At the HSE level, Ag2SnSe3 (#36) shows a length of lattice vector a of 12.87 Å, a lattice constant b of 7.488 Å, a unit-cell edge length c of 7.026 Å, a theoretical density of 5.604 g/cm^3, a mean nearest-neighbour distance of 2.566 Å and a minimum nearest-neighbour distance of 2.499 Å. In experiments on Ag2SnSe3 (cubic), the density is 7.02 g/cm³ (synthesized at 6.5 GPa and 1000 C).
According to r²SCAN, Cd substituting for Ga in Ba5Ga2Al3Sn (P-6m2) (1 in 6) has an electronic density of states near the Fermi level (within about 0.4 eV) of 0.371 states/eV per atom.